* WNiB in Pnma, (013)-oriented surface, non-spin-polarized: r2SCAN meta-GGA work function 4.8 eV
* rooseveltite (bismuth arsenate): r2SCAN+rVV10 incompressibility 100 GPa
* ScTe (scandium monotelluride) in P42/mcm: r2SCAN+rVV10 density 5.68 g/cm^3, energy relative to competing phases 68 meV per atom, cohesive energy Ec 4.65 eV atom⁻¹, density of states at the Fermi level 0.50 per eV per atom; vs experiment: ScTe (hexagonal, P63/mmc): density = 5.65 g/cm³ (298 K)
* C8H in P-3m1, B on C's site: the study of a defect in HSE06 (with r2SCAN+rVV10's lattice and size correction) HSE06 donor charge transition level below the conduction band minimum 4.72 eV, acceptor transition level of the defect above the valence band maximum (HSE06) 0.59 eV, HSE06 trap depth of the deepest defect level, relative to the nearest band edge 0.59 eV
* Ca2Sc2O5 in Pbam: r2SCAN meta-GGA net spin moment 0.0 μB/atom
* SrScZr2N4 in R-3m: r2SCAN meta-GGA average volume per atom 13 A^3/atom
* Y2PdAu in Fm-3m, (110)-oriented surface, sites: 2: the study of adsorption in the RPA (on RPBE's orbitals and structures) RPA energy of atop CO relative to its most stable non-atop site 0.70 eV
* ordered ZnSnSb0.5P1.5 in C2: r2SCAN+rVV10 density 4.98 g/cm^3, energy relative to competing phases 32 meV per atom, cohesive energy Ec 3.14 eV atom⁻¹
* AlVN2 in P63/mmc, (10-10)-oriented surface: r2SCAN meta-GGA work function 3.3 eV
* Pb3Ru3O10 in I-4m2: r2SCAN meta-GGA net spin moment 0.0 μB/atom
* AgGa4As3Se2 in I-4m2: r2SCAN+rVV10 net spin moment 0.0 μB/atom
* YAuO2 in R-3m, (01-12)-oriented surface: r2SCAN meta-GGA IP 5.3 eV
* LuTe2 in P-3m1, (0001)-oriented surface: vdW-DF-cx work function 5.8 eV
* KLa2SbTe2 in P-3m1: r2SCAN+rVV10 incompressibility 35 GPa
* Y3BiO6 in Ia-3: the study of doping limits (r2SCAN, against HSE06's band edges) E_pin(p-type) − E_VBM 0.25 eV, n-type doping limit below the conduction band minimum 1.71 eV
* ordered Mg0.8Cd0.2O in P21/m: r2SCANh net spin moment 0.0 μB/atom
* Sc3Hg2N2 in R-3m: r2SCAN+rVV10 calculated energy gap 0.0 eV
* Al5Cr2V5O18 in P-1, (001)-oriented surface: r2SCAN meta-GGA IP 4.3 eV
* CaAl2ThO6 in R32: r2SCAN meta-GGA average volume per atom 10 A^3/atom
* Ag3Hg in Amm2: r2SCAN meta-GGA G-modulus 22 GPa, Young's modulus (Y) 62 GPa
* Ti3CH2 in R3m: r2SCAN meta-GGA net spin moment 0.0 μB/atom
* Li5SbTe in I41md: r2SCAN+rVV10 net spin moment 0.0 μB/atom
* Cs2RbCuWSeS4 in P21/m: r2SCAN+rVV10 average volume per atom 33 A^3/atom
* NaSr7Ir4Nb4O24 in R3: r2SCAN meta-GGA formation energy per atom -2.5 eV atom⁻¹